{"compound": "near-interface Ga vacancy, Si₃N₄ on the polar faces of Al₀.₂₅Ga₀.₇₅N", "system": "5.8 Å into the Al₀.₂₅Ga₀.₇₅N from interface 1, the metal face, (0001), of Al₀.₂₅Ga₀.₇₅N against Si₃N₄, site bonded to 4 N", "method": "HISS", "remark": "one site in one model; the defect moves or rebonds away from this site; the same calculation in HSE06 missed its lab check", "+4/+3 CTL relative to the Al₀.₂₅Ga₀.₇₅N VBM [eV]": 0.44, "+3/0 CTL relative to the Al₀.₂₅Ga₀.₇₅N VBM [eV]": 1.26}
{"compound": "Hf-N bond-breaking reaction in wet etching of an oxidized hafnium nitride surface (modeled as the cluster Hf(OH)₃-NH₂) by aqueous HF₂⁻", "system": "3 extra explicit H2O, [etchant] = 1 M, incoming ligand coordinates to the metal first", "method": "ωB97M-V/C-PCM//B3LYP-D4", "remark": "this method missed its lab check; includes the metal's uptake of water; the metal may hold too few waters", "Gibbs free energy change from the separated reactants to the product complex at 25 °C [kJ mol⁻¹]": -198.4}